First-principles data

HSE06 gives monoclinic Ti2V6C4AsP3 [Cm] (remark: doubtful: it includes the strain energy of another functional's geometry) an enthalpy of mixing ΔH_mix from the P3m1 end members TiV3C2P2 and TiV3C2As2 of 6.768 meV per atom. HSE06 gives TiV3C2AsP [Cm] (remark: doubtful: it includes the strain energy of another functional's geometry) an enthalpy of mixing ΔH_mix from the P3m1 end members TiV3C2P2 and TiV3C2As2 of 7.385 meV per atom.